{"formula": "Cu2SnTe3", "sg": "No. 9", "xc": "r2SCAN+rVV10", "D_calc [g/cm³]": 6.16, "formation energy ΔE_cp relative to the most competing phases [meV per atom]": 19, "atomisation energy per atom [eV per atom]": 3.36, "experiment": "Cu2SnTe3 (tetragonal): density = 6.27 g/cm³ (calculated from X-ray cell)"}
{"formula": "CeIr4Be4", "sg": "P42/nmc", "xc": "DFT (r2SCAN)", "D_calc [g/cm³]": 13.20, "formation energy ΔE_cp relative to the most competing phases [meV per atom]": 34, "atomisation energy per atom [eV per atom]": 5.95, "electronic density of states at the Fermi level N(E_F) [per eV per atom]": 0.07}
{"formula": "Na2NiRhO6", "sg": "C2/c", "xc": "r2SCAN+U", "D_calc [g/cm³]": 4.26}
{"formula": "Sc3Mg2ZrSi4", "sg": "No. 63", "xc": "DFT (r2SCAN)", "D_calc [g/cm³]": 3.48, "formation energy ΔE_cp relative to the most competing phases [meV per atom]": 21, "atomisation energy per atom [eV per atom]": 4.69, "electronic density of states at the Fermi level N(E_F) [per eV per atom]": 0.31}
{"formula": "SrTi2N2Br4", "sg": "No. 11", "xc": "r2SCAN+rVV10", "D_calc [g/cm³]": 4.14, "formation energy ΔE_cp relative to the most competing phases [meV per atom]": 88, "atomisation energy per atom [eV per atom]": 4.85}
{"formula": "Li3Cu3V2O8", "sg": "No. 1", "xc": "DFT (r2SCAN)", "D_calc [g/cm³]": 4.18, "formation energy ΔE_cp relative to the most competing phases [meV per atom]": 25, "atomisation energy per atom [eV per atom]": 4.98}
{"formula": "Pr6Fe13Pd", "sg": "I4/mcm", "xc": "DFT (r2SCAN)", "D_calc [g/cm³]": 7.38, "formation energy ΔE_cp relative to the most competing phases [meV per atom]": 53, "electronic density of states at the Fermi level N(E_F) [per eV per atom]": 0.85}
{"formula": "BaCrF5", "sg": "No. 15", "xc": "r2SCAN+rVV10", "D_calc [g/cm³]": 4.70, "atomisation energy per atom [eV per atom]": 5.12}
{"formula": "LuCl3", "sg": "R-3c", "xc": "r2SCAN+rVV10", "D_calc [g/cm³]": 4.47, "formation energy ΔE_cp relative to the most competing phases [meV per atom]": 12, "atomisation energy per atom [eV per atom]": 4.71, "experiment": "LuCl3 (C2/m): density = 3.98 g/cm³"}
{"formula": "Co3Sn2S2", "sg": "R-3m", "xc": "DFT (r2SCAN)", "D_calc [g/cm³]": 7.36, "atomisation energy per atom [eV per atom]": 4.09, "electronic density of states at the Fermi level N(E_F) [per eV per atom]": 0.25, "experiment": "density = 7.25 g/cm³ (rhombohedral, 298 K, calculated from X-ray cell)"}
{"formula": "Sc5Ga3", "sg": "No. 140", "xc": "DFT (r2SCAN)", "D_calc [g/cm³]": 4.42, "formation energy ΔE_cp relative to the most competing phases [meV per atom]": 11, "atomisation energy per atom [eV per atom]": 4.18, "electronic density of states at the Fermi level N(E_F) [per eV per atom]": 0.54}
{"formula": "C5H8O4Se2", "sg": "No. 1", "xc": "r2SCAN+D4", "D_calc [g/cm³]": 2.30, "formation energy ΔE_cp relative to the most competing phases [meV per atom]": 288}
{"formula": "NSF", "sg": "No. 1", "xc": "r2SCAN+D4", "D_calc [g/cm³]": 1.98, "experiment": "NSF (P-421c): density = 2.326 g/cm³"}
{"formula": "Ta5Os4Ir7", "sg": "P-42m", "xc": "DFT (PBE)", "D_calc [g/cm³]": 20.34, "formation energy ΔE_cp relative to the most competing phases [meV per atom]": 49, "atomisation energy per atom [eV per atom]": 8.30, "electronic density of states at the Fermi level N(E_F) [per eV per atom]": 0.71}
{"formula": "Sr3Mn2Sb2Te2", "sg": "P-3m1", "xc": "DFT (r2SCAN)", "D_calc [g/cm³]": 4.93, "formation energy ΔE_cp relative to the most competing phases [meV per atom]": 31, "atomisation energy per atom [eV per atom]": 3.64}
{"formula": "MnHfN2", "sg": "No. 141", "xc": "r2SCAN+rVV10", "D_calc [g/cm³]": 9.72, "atomisation energy per atom [eV per atom]": 6.33, "electronic density of states at the Fermi level N(E_F) [per eV per atom]": 0.17}
{"formula": "CsAgCl2", "sg": "No. 123", "xc": "DFT (r2SCAN)", "D_calc [g/cm³]": 3.27}
{"formula": "Fe2Co2N", "sg": "No. 123", "xc": "DFT (PBE)", "D_calc [g/cm³]": 7.69, "formation energy ΔE_cp relative to the most competing phases [meV per atom]": 69, "atomisation energy per atom [eV per atom]": 5.04, "electronic density of states at the Fermi level N(E_F) [per eV per atom]": 0.81}
{"formula": "Ba4CrO5", "sg": "No. 63", "xc": "r2SCAN+U+rVV10", "D_calc [g/cm³]": 5.86, "formation energy ΔE_cp relative to the most competing phases [meV per atom]": 33}
{"formula": "Cs3BP2", "sg": "No. 15", "xc": "DFT (PBE)", "D_calc [g/cm³]": 3.43, "formation energy ΔE_cp relative to the most competing phases [meV per atom]": -106, "atomisation energy per atom [eV per atom]": 2.98, "experiment": "Cs3BP2 (phase not stated): density = 3.548 g/cm³ (single crystal, calculated from X-ray cell)"}
{"formula": "CeOs4B4", "sg": "No. 137", "xc": "DFT (PBE)", "D_calc [g/cm³]": 14.36, "formation energy ΔE_cp relative to the most competing phases [meV per atom]": 96, "atomisation energy per atom [eV per atom]": 7.32, "electronic density of states at the Fermi level N(E_F) [per eV per atom]": 0.30}
{"formula": "FeRhSb5Se", "sg": "P1", "xc": "r2SCAN+rVV10", "D_calc [g/cm³]": 7.57, "formation energy ΔE_cp relative to the most competing phases [meV per atom]": 78, "atomisation energy per atom [eV per atom]": 3.66}
{"formula": "Mn3CoSb2", "sg": "No. 160", "xc": "DFT (r2SCAN)", "D_calc [g/cm³]": 7.21, "atomisation energy per atom [eV per atom]": 3.41, "electronic density of states at the Fermi level N(E_F) [per eV per atom]": 0.31}
{"formula": "Ra2ZnSb2", "sg": "No. 72", "xc": "r2SCAN+rVV10", "D_calc [g/cm³]": 6.66, "formation energy ΔE_cp relative to the most competing phases [meV per atom]": -49, "atomisation energy per atom [eV per atom]": 3.09}